Calculated properties

formula  space group  case  functional  remark  result
hexagonal SiC  #186  Si replacing C at an edge-type threading dislocation with an a-type Burgers vector, 4H, Burgers vector b = 1/3⟨11-20⟩, dislocation line ∥ [0001], (1-100) glide plane, most stable core found, one defect every 10.1 Å along the dislocation  HSE06 on r2SCAN geometries  the same calculation in r2SCAN missed its lab check in Si; the clean core has a lower form, which was corrected for; may not be converged with the cell's size; a better reconstructed core would probably bind less  binding energy to the dislocation (positive if they attract, Fermi level 0.97 eV above the valence band) 5.89 eV; binding energy to the dislocation (positive if they attract, Fermi level 1.89 eV above the valence band) 5.77 eV
aqueous-phase HF attack that cleaves the Ge–O bond of the Ge-silicate model cluster GeF3-OSi(OH)3  -  3 additional explicit water molecules, 1 M etchant, associative mechanism  ωB97M-V/SMD//B3LYP-D4  this method missed its lab check; in ωB97M-V/SMD it lies below a neighboring minimum, so is no barrier from that side  Gibbs energy of the third transition state relative to the separated reactants (H transfer, 25 °C) -54.3 kJ/mol
reactant complex of the gas-phase abstraction Ti(N(CH3)2)2Cl2 + O → Ti(CH3NCH2)(N(CH3)2)Cl2 + OH  -  S = 1  PW6B95-D3(BJ)//ωB97X-D3(BJ)  not checked against measurements  enthalpy at 298 K relative to the separated reactants -302.1 kJ/mol
CoCp(CO)2 adsorbed on bare wurtzite ZnO(10-10)  -  adsorbed without dissociation, 0.75/nm²  r2SCAN+rVV10  -  deformation energy of the surface 1.67 eV; deformation energy of the adsorbate 1.49 eV; interaction energy of the deformed adsorbate and surface -5.20 eV; nonlocal dispersion term of the adsorption energy -0.55 eV
wurtzite AlN  P63mc  Sc on Al's site next to a vacancy of Al, charge -2, spin 1/2, about C1 symmetry, nucleus: N with 3 Al at 1.87 to 1.89 Å, with the most spin  PBEsol on HSE06 geometries  -  isotropic ¹⁴N hyperfine coupling a 19.0 MHz; axial ¹⁴N hyperfine coupling b (A∥ = a + 2b) 28.0 MHz; quadrupole coupling eQVzz/h of ¹⁴N 3.88 MHz; net spin on the atom (in its Voronoi cell) 0.624 electrons
beta-Si3N4  -  Si-Mg pair (Si_N–Mg_Si), N site in a shell of 3 Si, mean radius 1.73 Å, charge states +2 and +1 with net moments of 1 μB and 0 μB respectively, the +2 state being metastable  r²SCAN  -  mass-weighted displacement ΔQ between the charge states (+2/+1) 1.72 amu^½ Å; largest displacement of an atom between the charge states (+2/+1) 0.23 Å
adsorbed CH3CHOH on chd-precovered (1.9 nm⁻²) Ru(0001)  -  1.59 nm² cell, chd: 1,3-cyclohexadiene  rev-vdW-DF2  this method missed its lab check on clean surfaces; the clean surface's cell may differ in width  change in adsorption energy from the clean surface (positive if weaker) 0.14 eV
ZrO2:La (Pca2₁, 6.25% cation-site substitution, 1.56% of O sites vacant for charge balance)  -  (111) film, biaxial strain ε = +1%, one Zr30La2O63 quasirandom cell, lowest-lying unconstrained +P to −P path found, 32 f.u.  r2SCAN+rVV10  -  volume per cation site (at the transition state) 34.93 Å³; calculated band gap (at the transition state) 3.86 eV
Ni(111) (clean surface)  -  ordered monolayer of the thiol C11H24OS (R-SH → RS* + ½ H2, R = 11-hydroxyundecyl), 3.85 × 10¹⁴ molecules/cm², 1 per cell  r2SCAN+rVV10 on rev-vdW-DF2 geometries  not checked against measurements  reaction energy per molecule (from the uncoated surface and the gas, negative if favourable) -2.82 eV; work function of the uncoated surface 5.00 eV
In-Zn-O in the amorphous phase (In:Zn at. ratio 1:2)  -  Zn atom (bonded to 4 O; 2.75 Å from the defect) at interstitial H (charge -1; as a hydroxyl; nearest metals Zn at 2.4 Å, Zn at 2.4 Å, In at 2.6 Å, In at 2.7 Å and Zn at 2.7 Å)  LAK on r2SCAN geometries  such values missed their lab check; a learned potential made the glass; it may ionize in a larger cell; metals trap two of the electrons, and in HSE06 such forms are almost never as stable as charge +1; includes a lasting rearrangement of the glass  quadrupole coupling C_Q of ⁶⁷Zn -21.3 MHz
AlCl3 on Al/Ni-terminated NiAl(110) with 8.5 preadsorbed CO per nm²  -  0.94 nm² surface supercell  rev-vdW-DF2  this method missed its lab check on clean surfaces; it binds differently on the clean surface  change in adsorption energy from the clean surface (positive if weaker) 1.02 eV
monoclinic ZrO2  P21/c  Ga on Zr's site, net spin 2 μB at charge +1 and 1 μB at charge 0, in a metastable form at charge +1  DD-r2SCAN  the same atoms are lower as another defect; the host also self-traps holes; such values missed their lab check  vertical photoionization energy (hole release from charge +1) 2.14 eV